t-Hf0.5Zr0.5O2 (101) slab in vacuum (P42/nmc, 6 cation layers), indexed on a 3.6 × 3.6 × 5.2 Å cell, Hf and Zr in alternate planes, with 2 H2O taken up on each face, doped with 1 Ge for Hf per 45 Å² cell, dopants in the outermost cation layer at the face with the higher vacuum level before doping / PBEsol on r2SCAN+rVV10 geometries (remark: not checked against measurements) / solution energy (taking up rutile GeO2 and giving off monoclinic HfO2) -0.079 eV per Ge